formula  symmetry  case  theory  remark  result
stannite CuZn2InS4  I-42m, #121  +2.4% uniaxial strain along [110]  WC  -  computed smallest direct gap 0.614 eV
Al4Ga4P3As4Sb  Pm  -  r²SCAN  -  volume 22.6 A^3/atom
MgHfZrIn3  I4/mmm  -  r2SCAN+D3(BJ)-ATM  doubtful: the cell and its end members may not have kept one structure  energy of mixing ΔE_mix (reference states: MgHf2In3 and MgZr2In3, both in space group P4/mmm) 0.409 meV/atom
MgIn2Se4  P-42m, #111  -  PET-OMAD-S (machine-learned potential)  -  volume 27.8 A^3/atom
Sr2GeO4  I4/mmm, #139  -  GGA-PBEsol  -  static k value 17.2
In6P4SbAs  Cm, #8  -  GGA-PBEsol  -  longitudinal sound speed in the polycrystalline material 4.340 km/s; aggregate shear-wave velocity V_S 2.343 km/s; Debye temperature (elastic) 258.7 K
Cd6HfO8  Fm-3m  on the lattice of Ca6HfO8  HSE  -  computed band gap 1.41 eV
BeZn2CdTe4  P-42m, #111  -  MACE-MPA-0 (machine-learned potential)  -  Hill-averaged shear modulus G_H 19.70 GPa; modulus of elasticity (Hill average) 51.86 GPa; single-crystal elastic constant C11 63.56 GPa; single-crystal elastic constant C12 39.38 GPa; single-crystal elastic constant C13 38.77 GPa; single-crystal elastic constant C33 62.43 GPa